Simulation summary

compound & space group & case & theory & remark & result \\
\hline
BiIn2SbTe6 & #8 & - & rev-vdW-DF2 & doubtful: it includes the strain energy of another functional's geometry & enthalpy of formation -0.19 eV/atom \\
(111)-oriented AuCu3-type ScIn3 surface & - & slab thickness = 5.1 Å & revPBE & doubtful: it includes the strain energy of another functional's geometry & specific surface energy 0.56 J/m² \\
(100)-oriented PtPdSi2 surface & #31 & slab thickness = 5.3 Å & PBE & - & density of states N(E) averaged over approximately EF ± 0.4 eV 0.447 states/eV per atom \\
(010)-oriented SnGeSi surface & #8 & 4.2 Å film with H-terminated surfaces & PBEsol & - & electron affinity χ 3.02 eV \\